gaseous SiH(OEt)⁻, doublet, anion of: ethoxohydridosilicon by ωB97X-D3(BJ) => center-to-ligand Si-H separation 1.563 Å, internuclear separation R(Si–O) 1.743 Å, hydrogen–silicon–oxygen angle 96 degrees
gaseous SiH2F2, name: difluorosilane by ωB97X-D3(BJ) => center-to-ligand Si-H separation 1.472 Å, center-to-ligand Si-F separation 1.591 Å, F-Si-F bond angle 108 degrees, smallest ∠(F–Si–H) 108 degrees, widest F–Si–H angle 109 degrees, H-Si-H bond angle 115 degrees
the intermediate in the aqueous cleavage of the Si-H bond of Si(OSiH3)3-H (a cluster model of silicon's native oxide) by water (helped by H3PO4), 3 further explicit waters, etchant at 1 mol/L, associative path; at this point: adduct by B3LYP-D4/C-PCM => Si-H bond distance (bond to the leaving group) 1.470 Å
first transition state in the aqueous cleavage of the Si-H bond of Si(SiH3)3-H (a cluster model of silicon) by water (helped by NH3), 3 further explicit waters, etchant at 1 mol/L, associative path; at this point: Si-O forms and H transfer by B3LYP-D4/C-PCM => Si-H bond distance (bond to the leaving group) 1.488 Å, magnitude of the imaginary vibrational frequency 99 cm^-1, silicon–oxygen separation along the forming bond 2.139 Å, angle of the bond being formed to the leaving-group bond 81 degrees
gaseous SiHF2I⁺, doublet, cation of: difluoroiodosilane by ωB97X-D3(BJ) => internuclear separation R(Si–H) 1.456 Å, center-to-ligand Si-F separation 1.558 Å, internuclear separation R(Si–I) 2.578 Å, F-Si-F bond angle 115 degrees, fluorine–silicon–hydrogen angle 116 degrees, fluorine–silicon–iodine angle 100 degrees
second transition state in the aqueous cleavage of the Si-H bond of Si(GeH3)(OH)2-H (a cluster model of SiGe) by water, 3 further explicit waters, in pure water, associative path; at this point: Si-H breaks and H transfer by B3LYP-D4/C-PCM => Si-H bond distance (bond to the leaving group) 1.711 Å, magnitude of the imaginary vibrational frequency 998 cm^-1
transition structure for the gas-phase insertion reaction between SiH(CH3)3 and SiH2 to give CH3Si(CH3)2SiH3, singlet path by ωB97X-D3(BJ) => length of the breaking Si–H bond 1.70 Å, Mayer bond order of the breaking Si–H bond 0.41, silicon–silicon separation in the developing bond 2.46 Å, Mayer bond order of the nascent Si–Si bond 0.66, interatomic distance R(Si-H) of the incipient bond 1.64 Å, Mayer bond order between the bond-forming Si and H atoms 0.53
the first transition state in the aqueous oxidation of the Si-H bond of Si(SiH3)(OH)2-H (a cluster model of silicon) by peracetic acid, 3 further explicit waters, etchant at 1 mol/L, multistep oxidation; at this point: Si-O forms and 3 H transfers by B3LYP-D4/C-PCM => Si-H bond distance (bond to the leaving group) 1.492 Å, magnitude of the imaginary vibrational frequency 533 cm^-1, silicon–oxygen separation along the forming bond 2.014 Å, angle of the bond being formed to the leaving-group bond 75 degrees
intermediate in the aqueous oxidation of the Si-H bond of Si(OH)2F-H by peracetic acid, 3 further explicit waters, etchant at 1 mol/L, multistep oxidation; at this point: adduct by B3LYP-D4/C-PCM => Si-H bond distance (bond to the leaving group) 1.477 Å
gas-phase ligand-exchange reaction SiCl4 + AlH3 → SiHCl3 + AlH2Cl by ωB97X-D3(BJ) => new Si–H bond length in the first product 1.47 Å, Mayer bond order of the new Si-H bond in the first product 0.94, Hirshfeld charge of Si in the first product 0.35 e, d(Al–Cl) of the new bond in the second product 2.10 Å, Mayer bond order between the newly bonded Al and Cl atoms in the second product 1.18, charge on the aluminum centre in the second product by Hirshfeld partitioning 0.52 e
transition state of the gas-phase oxidative addition Rh(Me-amd)(CO)2 + SiH4 → RhH(Me-amd)(SiH3)(CO)2, singlet path; Me-amd: N,N'-dimethylacetamidinate by ωB97X-D3(BJ) => length of the breaking Si–H bond 1.64 Å, Mayer bond order of the breaking Si–H bond 0.61, interatomic distance R(Rh-Si) of the incipient bond 2.58 Å, Mayer bond order between the bond-forming Rh and Si atoms 0.45, interatomic distance R(Rh-H) of the incipient bond 1.71 Å, Mayer bond order between the bond-forming Rh and H atoms 0.38
second transition state in the aqueous oxidation of the Si-H bond of SiF3-H by peracetic acid, 3 further explicit waters, etchant at 1 mol/L, multistep oxidation; at this point: H-O forms, Si-H breaks, O-O breaks and H transfer by B3LYP-D4/C-PCM => Si-H bond distance (bond to the leaving group) 1.574 Å, magnitude of the imaginary vibrational frequency 621 cm^-1
gaseous SiH2(SMe)⁻, singlet, anion of: dihydrido(methanethiolato)silicon by ωB97X-D3(BJ) => center-to-ligand Si-H separation 1.538 Å, internuclear separation R(Si–S) 2.229 Å, H-Si-H bond angle 94 degrees, hydrogen–silicon–sulfur angle 96 degrees
second transition state in the aqueous oxidation of the Si-H bond of SiH2F-H by HO2⁻, 3 further explicit waters, etchant at 1 mol/L, multistep oxidation; at this point: H-O forms, Si-H breaks, O-O breaks and H transfer by B3LYP-D4/C-PCM => Si-H bond distance (bond to the leaving group) 1.623 Å, magnitude of the imaginary vibrational frequency 695 cm^-1
gaseous SiH2Et2 by PBE0-D3(BJ) => d_Si-H (central atom-ligand bond) 1.492 Å, d_Si-C (central atom-ligand bond) 1.879 Å, partial charge on the central Si from IAO population analysis 0.81 e, Q_Bader of the central Si 2.75 e
the second transition state in the aqueous cleavage of the Si-H bond of SiH(SiH3)2-H (a cluster model of silicon) by H2F3⁻, 3 further explicit waters, etchant at 1 mol/L, associative path; at this point: Si-H breaks and 2 H transfers by B3LYP-D4/C-PCM => Si-H bond distance (bond to the leaving group) 1.846 Å, magnitude of the imaginary vibrational frequency 702 cm^-1